Calculated properties

r2SCAN on HSE06 geometries predicts that the Li–S complex (Li_Zn–S_O) in wurtzite zinc monoxide [P63mc, no. 186] (charge 0, spin 1/2, about Cs symmetry, nucleus: Zn with 3 O at 1.93 to 1.95 Å and 1 S at 2.30 Å, 2.3 Å from the atom with the most spin) (remark: this charge is never the stable one; the isotropic part lacks core polarization) has a ⁶⁷Zn isotropic hyperfine interaction A_iso of -12.6 MHz and a ⁶⁷Zn dipolar hyperfine coupling T (A∥ = a_iso + 2T) of 1.58 MHz.
DD-PBE0 on HSE06 geometries predicts that the Zn–vacancy complex (Zn_Ga–V_O) in indium gallium zinc oxide [P2/m, no. 10] (Ga and Zn ordered in rows, charge 0, spin 1/2, on the O site with 2 Ga and 2 Zn at a mean 1.99 Å, about Cs symmetry, nucleus: Zn with 4 O at 1.97 to 2.21 Å, with the most spin, mean of 2 alike) (remark: this charge is never the stable one; the isotropic part lacks core polarization) has a ⁶⁷Zn isotropic hyperfine interaction A_iso of 178 MHz and a ⁶⁷Zn dipolar hyperfine coupling T (A∥ = a_iso + 2T) of 6.64 MHz.